Hf2VMoGa2 [#115] | DFT-r2SCAN (remark: without LO-TO splitting) | top zone-centre optical mode 274 cm⁻¹
BaIBr [F-43m] | AFQMC | cohesion energy 3.865 eV atom⁻¹